Q: What does transition-state theory on rev-vdW-DF2//r2SCAN+rVV10 give for the reaction Si-H* + MoOCl4 → Si-MoOCl3* + HCl (ligand exchange on a hydrogen-ended surface) on silicon (100)-(2×1) surface, dimer dangling bonds each saturated by one H (1.18 nm² cell) (remark: not checked against measurements; a higher saddle may lie on the way; the path was followed in a higher electronic state)?
A: The log10 of the number of barrier crossings per second per free site from the gas at 1 Torr, 100 °C is -3.6, the log10 of the number of barrier crossings per second per free site from the gas at 1 Torr, 200 °C is -2.7, the log10 of the number of barrier crossings per second per free site from the gas at 1 Torr, 300 °C is -2.0 and the log10 of the number of barrier crossings per second per free site from the gas at 1 Torr, 400 °C is -1.6.

Task: estimate the transition-state theory on r2SCAN+rVV10 result for the etch step (*O)3SiF + HF(g) → (*O)2SiF2 + *OH (HF breaking the Si-O back bond, with a neighbouring group of the surface as the proton's relay) on SiO2(101) (α-cristobalite) with a surface hydroxyl density of 4.9 nm⁻² in the form of single silanols (1.63 nm² cell) (remark: this method missed its lab check on barriers).
Answer: common logarithm of the reaction frequency per free site in s⁻¹ at 250 °C, gas supplied at 1 Torr -10.0, common logarithm of the reaction frequency per free site in s⁻¹ at 600 °C, gas supplied at 1 Torr -5.4, log10 k_ads→TS (s⁻¹) at 25 °C, adsorbed state as reactant -19.0, log10 k_ads→TS (s⁻¹) at 250 °C, adsorbed state as reactant -5.9 and log10 k_ads→TS (s⁻¹) at 600 °C, adsorbed state as reactant 1.1